PBEsol, with HSE06's band energies run on NaLiAl2Te4 (I-4), carriers: holes finished: percentage of hole resistivity due to acoustic phonon scattering (rounded to the nearest 5%) = 10 %, hole DOS effective mass from the HSE06 band structure = 0.65 m_0
Boltzmann equation in PET-MAD, on a structure that the potential relaxed and DFT didn't run on Cu2AlRhO4 (P2/m), temperature: 300 finished: relative weight of the Wigner coherence term in κ_lat at 300 K (BTE with an ML interatomic potential) = 0.0 %, four-phonon scattering fraction for heat-carrying phonons at 300 K (BTE, MLIP) = 11 %, mean free path above which phonons carry half of the heat at 300 K (Boltzmann transport, machine-learned potential) = 90.8 nm
HSE run on gallium antimonate (GaSbO4) (I4_1md) finished: calculated minimum vertical gap between the valence and conduction bands = 2.94 eV, crystal density = 6.60 g/cm3, signed distance to the hull of all other phases (positive above) = -102 meV atom⁻¹; vs experimental value: GaSbO4 (tetragonal, P42/mnm): density = 6.57 g/cm³ (powder, from lattice parameters, X-ray density)
r2SCAN, for the best-conducting or the mean polarisation run on ThCTe (C2/m) finished: energy of the lowest-lying plasmon mode for the most conducting or the mean polarization = 15.90 eV
GGA-PBEsol run on RbK4BH4 (I-4m2) finished: crystal density = 1.15 g/cm3, electronic density of states at the Fermi level N(E_F) = 0.34 per eV per atom
HSE run on Na2CaSbH (P4/mmm) finished: atomic volume = 21.7 Å³/atom
derived from perturbation theory for the dielectric response (r2SCAN) run on zeta-vanadium pentoxide finished: refractive index for light polarised along the slowest principal axis = 2.49, max. principal BEC of V = 7.15 e
r2SCAN+rVV10 run on Er3CuSiS7 (P6_3) finished: crystal density = 5.86 g/cm3, signed distance to the hull of all other phases (positive above) = -36 meV atom⁻¹; vs experimental value: density = 5.785 g/cm³ (hexagonal, calculated from X-ray cell)
GGA-PBEsol run on Sc2HfN (P63/mmc) finished: bulk resistivity at room temperature = 115.6 μΩ-cm
r2SCAN+rVV10 run on PtCuB (R3m) finished: heat of formation = 0.03 eV atom⁻¹
PBEsol, at 300 K with vibrations run on La3In4Ge (I4/mcm) finished: PBEsol volume at 300 K including vibrational effects = 27.72 Å³/atom
r2SCAN+rVV10 run on SiH2 (Cmcm) finished: heat of formation = 0.03 eV atom⁻¹